First-principles data

formula	symmetry	method	ΔE_f [eV/atom]
sodium scandium ruthenium oxide (Na3Sc2RuO6)	C2/m	r²SCAN	-2.50
LiAcNp2N4	Cmcm	r²SCAN	-1.44
intermetallic LaRh3In2	P6/mmm	r²SCAN	-0.67
KMgCrTe3	P21/m	r2SCAN+rVV10	-0.84
intermetallic VPd6Cu2	C2/m	r²SCAN	-0.16
MgPd3Sn3	R-3	r²SCAN	-0.49
Zr3Zn4	I4/mmm	r²SCAN	-0.21
Ba12SrAg5	Immm	r²SCAN	-0.13
intermetallic RhIrAl2	P4/mmm	r²SCAN	-1.10
praseodymium palladium sulfide (PrPd3S4)	Pm-3n	r²SCAN	-1.06
Pd3AuSn	Cmcm	r²SCAN	-0.31
cesium silver lead fluoride (Cs3Ag2PbF9)	P-3m1	r²SCAN	-2.28
Nb3Cl7	Cmce	r²SCAN	-1.54
cobalt germanide (Co3Ge4)	Pnma	r²SCAN	0.00
YSnSe	P4/nmm	r2SCAN+rVV10	-1.42
AcGaZrO5	C2/c	r²SCAN	-3.24
ZnN2H4Te	P21	r2SCAN+rVV10	-0.25
cesium potassium thallium bromide (Cs3KTl2Br6)	C2/m	r2SCAN+rVV10	-1.64
NaBi3O2(PO4)2	P1	r²SCAN	-1.99
cesium potassium thallium fluoride (CsK2Tl3F6)	C2/m	r²SCAN	-2.36
intermetallic Sr4PdBi8	Pmm2	r2SCAN+rVV10	-0.69
K3OCl	Pnma	r2SCAN+rVV10	-1.62
RbTlCu2Cl4	I222	r2SCAN+rVV10	-1.17
C5H9ErN2O8	C2221	r2SCAN+rVV10	-1.10
intermetallic CaMg6Al	Amm2	r²SCAN	0.00
Tl2Ge2O7	Fd-3m	r²SCAN	-1.35
NaAlSeS	Cc	r²SCAN	-1.32
Sc4MnRu3	I4/mmm	r²SCAN	-0.51
intermetallic Cr3NiRh12	P4/mmm	r²SCAN	-0.11
Ba3AgSn3	C2/m	r²SCAN	-0.71
barium holmium sulfide (BaHo2S4)	Pnma	r2SCAN+rVV10	-2.52
intermetallic La6Rh3Sn	P21/m	r²SCAN	-0.71